Compound; Symmetry; Functional; Plasma energy [eV]; Root mean square Fermi speed [×10⁶ m/s]; Coupling weighted logarithmic mean phonon energy [meV]; Coupling weighted root mean square phonon energy [meV]; Lambda times mean square phonon energy [meV²]; Phonon energy below which half of lambda lies [meV]
scandium ruthenium silicide (Sc6Ru5Si); No. 65; r²SCAN; 4.5; 0.51; 18; 22; 120; 19